DFT results

Compound & Space group & System & Method & Remark & Result & observed \\
\hline
Bi₂O₁₁Ti₄ & C2/m & V(Bi)×, 34-atom supercell & r2SCAN meta-GGA & - & net spin magnetisation per cell 1 Bohr magnetons; largest on-site spin moment 0.593 Bohr magnetons & - \\
Hf₂S₆Zr & - & sheet & DFT (PBE) & - & CBM depth below vacuum 5.2 eV & - \\
Cl₂Cu₂P₂W & Fmm2 & - & rev-vdW-DF2 & - & theoretical band gap 0.2 eV & - \\
C₃Ge₂Si₄Sn & P3m1 & V(C)× (site 2 of 3), 30-site supercell, all Δμ = 0 relative to the elemental phases & PET-MAD-S 1.6 (machine-learned potential) & - & E_form 1.3 eV & - \\
Sb2Se2Te & R-3m & - & DFT-LDA & doubtful: the gap is so narrow that the bands may be crossed or inverted & theoretical lowest direct band-gap energy E_dir 0.058 eV & - \\
Pt & - & V(Pt)×, 27-site supercell, all Δμ = 0 relative to the elemental phases & vdW-DF2 & doubtful: it includes the strain energy of another functional's geometry & E_form -0.8 eV & Pt (fcc, Fm-3m): vacancy formation energy 1.51 eV (monovacancy, quenching) \\
Al₂AsGa₃InN₅ & P3 & - & DFT (PBE) & doubtful: it includes the strain energy of another functional's geometry & energy of mixing ΔE_mix (reference states: Al₂InGa₃As₆ and Al₂InGa₃N₆, both in space group P31m) 116.4 meV atom⁻¹ & - \\
ordered Ta₀.₅Nb₀.₅P & Pc & (010) surface plane, t_film = 9.4 Å & DFT (PBEsol) & - & average distance from each atom to its closest neighbor 2.460 Å; vertical distance between the film's topmost and bottommost nuclei 8.402 Å; minimum nearest-neighbour distance 2.362 Å & - \\
C₃HfNbTa & P3m1 & - & optB88-vdW & - & density of states within about 0.4 eV of the Fermi energy 0.295 states/eV per atom & - \\
AlGa₂Sb₃ & Imm2 & - & DFT (PBE) & - & a-axis lattice constant 4.405 Å; length of lattice vector b 13.20 Å; lattice parameter c 6.210 Å; volumetric mass density 4.892 g/cm³; average distance from each atom to its closest neighbor 2.691 Å; minimum nearest-neighbour distance 2.689 Å & - \\
ordered AlSe₀.₅S₀.₅ & P3m1 & sheet, 1L & HSE06@PBE & - & theoretical lowest direct band-gap energy E_dir 3.493 eV & - \\
ordered Ge₀.₇Si₀.₃ & Cm & - & GFN1-xTB (tight binding) & - & theoretical E_LUMO − E_HOMO 0.156 eV & - \\
CHf₂N & R3̄m & N(C)×, 28-site supercell, all Δμ = 0 relative to the elemental phases & MACE-MPA-0 (machine-learned potential) & - & E_form -1.7 eV & - \\
HfO2 & Pca21 & (100) surface, 10.4 Å film & DFT (PBE) & - & E_vac − E_VBM 7.1 eV & - \\
ordered Mg₀.₅Cd₀.₅S₀.₇₅Se₀.₂₅ & Cmmm & Sb(Se), -1% biaxial strain in the (010) plane ({001} in the parent tetragonal cell), 1/4 doping & DFT (PBE) & doubtful: the moment doesn't fit the electron count, so bands are partly filled on this k-mesh & net spin magnetisation per cell 0.587 Bohr magnetons; largest on-site spin moment 0.112 Bohr magnetons & - \\
VWSi4 & Cmmm & - & DFT (PBE) & doubtful: it includes the strain energy of another functional's geometry & E_form -0.4 eV atom⁻¹ & - \\